Computed values

According to PBEsol, H6 Rh1 Y1 [R-3m, #166] has a bulk modulus B0 of 84 GPa.
At the PBEsol level, Rb2NaLi3H6 [C2] shows a bulk modulus B0 of 22 GPa.
According to r2SCAN, Mg2 Y1 [I4/mmm, #139] has a bulk modulus B0 of 42 GPa.
At the HSE06 level, Au1 Ca2 Zn3 [R-3m, #166] shows a bulk modulus B0 of 55 GPa.
According to PBEsol, As2 La4 Ni4 P1 Sb1 [Imm2, #44] has a bulk modulus B0 of 104 GPa.
According to PBEsol, Pd2 Ta1 V1 [P4mm, #99] has a bulk modulus B0 of 216 GPa.
At the PBEsol level, Ag4 In1 La1 [F-43m, #216] shows a bulk modulus B0 of 92 GPa.
At the PBEsol level, Ge1 Mo1 P3 Ta3 [Amm2, #38] shows a bulk modulus B0 of 206 GPa.
At the PET-OMat-S (machine-learned potential) level, Fe1 Rh2 Ti3 [P4/mmm, #123] shows a bulk modulus B0 of 180 GPa.
According to PBEsol+D3, F1 I2 La1 [P6_3/mmc, #194] has a bulk modulus B0 of 32 GPa.
According to HSE06, Ca3 Li2 P4 Zn2 [P-3m1, #164] has a bulk modulus B0 of 61 GPa.
According to MACE-MPA-0 (machine-learned potential), Bi2 Eu1 K3 S6 [C2/m, #12] has a bulk modulus B0 of 35 GPa.
According to HSE06, ScAgAl [Amm2] has a bulk modulus B0 of 88 GPa.
According to PET-OMAD-S (machine-learned potential), HfZr2Pt3In3 [Amm2] has a bulk modulus B0 of 148 GPa.
At the PBEsol level, Cd1 Cu2 S1 Se1 Sn1 Te2 [Cm, #8] shows a bulk modulus B0 of 58 GPa.
According to PET-MAD-S 1.6 (machine-learned potential), Ge2 Hf1 O8 Sn1 [Pmmm, #47] has a bulk modulus B0 of 228 GPa.